- amorphous In-Ga-Zn oxide (In:Ga:Zn = 2:1:2), Ga atom (bonded to 4 O at 1.82 to 1.88 Å) (the lower in coupling of 2 such), defect-free, quenched sample 5: DFT-r2SCAN (remark: such values missed their lab check; a learned potential made the glass) ⁷¹Ga C_Q 15.8 MHz, asymmetry parameter η of the electric field gradient tensor 0.60
- amorphous In-Ga mixed oxide with a molar In-to-Ga ratio of 1:5, Ga atom (bonded to 4 O; 2.33 Å from the defect) at interstitial H (charge -1; as a hydroxyl; nearest metals Ga at 2.2 Å, Ga at 2.3 Å, Ga at 2.3 Å, Ga at 2.6 Å and Ga at 2.7 Å): HSE06 on r²SCAN geometries (remark: such values missed their lab check; a learned potential made the glass; metals trap two of the electrons, and in HSE06 such forms are almost never as stable as charge +1; includes a lasting rearrangement of the glass) ⁷¹Ga C_Q -17.6 MHz
- amorphous Ga-Zn mixed oxide with a molar Ga-to-Zn ratio of 1:2, Ga atom (bonded to 4 O; 2.45 Å from the defect) at interstitial H (charge +1; as a hydroxyl; nearest metals Ga at 2.2 Å, Ga at 2.4 Å, Zn at 2.5 Å, Zn at 2.7 Å and Zn at 2.9 Å): LAK on r²SCAN geometries (remark: such values missed their lab check; a learned potential made the glass) ⁷¹Ga C_Q 18.3 MHz
- amorphous In-Ga mixed oxide with a molar In-to-Ga ratio of 1:2, Ga atom (bonded to 5 O at 1.84 to 2.10 Å), melt-quench model no. 4, without defects: HSE06 on r²SCAN geometries (remark: such values missed their lab check; a learned potential made the glass) ⁷¹Ga C_Q 17.5 MHz